Calculated properties

SnMg4SiO8 (P3m1), -2% [1-100] uniaxial strain by PET-OMAD-S (machine-learned potential) → elastic strain energy 1.545 meV per atom, axial stress under uniaxial loading (tensile positive) -2.403 GPa
Cu3BaO4 (Cmmm), -2.25% [100] uniaxial strain by hybrid DFT (HSE06) (remark: doubtful) → magnetization M 0.12 μB per atom
Sn5SSe8Te (P3m1), on the lattice of Pt5SSe8Te by r2SCAN+D3(BJ) → avg. NN distance rNN 2.643 Å, average distance from the Sn site to its 6 nearest neighbors 2.651 Å
Rb3ErV2O8 (P-3m1), +1.2% biaxial strain in the (11-20) plane by DFT (PBEsol) (remark: not the ground state) → ε⊥ (normal to the (11-20) plane) -0.443 %
GaZn2Pd4Mg (Cmmm) by BEEF-vdW (remark: doubtful: it includes the strain energy of another functional's geometry) → heat of formation -0.59 eV atom⁻¹
Al2Sc2YN5 (I4/mmm) by hybrid DFT (HSE06) → calculated lowest direct band-gap energy E_dir 1.109 eV
Al2YLa (Amm2) by DFT (PBEsol) → ρ_calc 4.610 g/cm³, avg. NN distance rNN 2.928 Å, length of lattice vector a 4.516 Å, cell parameter along the b axis 3.708 Å, cell parameter along the c axis 12.12 Å, minimum nearest-neighbour distance for Al 2.730 Å
Al5Rh2Mo (Cm) by DFT (PBEsol) → heat of formation -0.49 eV atom⁻¹